Simulation summary

At the hybrid DFT (HSE06) level, a Ge dangling bond (backed by three Ge) with added H near the interface of GeO2 on Ge(110) (0.9 Å into the Ge from interface 1) (remark: one site in one model; a lower structure may be missing; not checked against measurements) shows a binding energy E_b (> 0 if bound) with respect to the H interstitial 5.9 Å deep in Ge, for E_F at the Ge VBM of 2.08 eV, a binding energy relative to interstitial H at a depth of 5.9 Å in the Ge (positive if bound) with the Fermi level at Ge midgap of 2.18 eV and a binding energy E_b vs. H_i located 5.9 Å into the Ge (E_F at the Ge CBM, positive = bound) of 1.56 eV.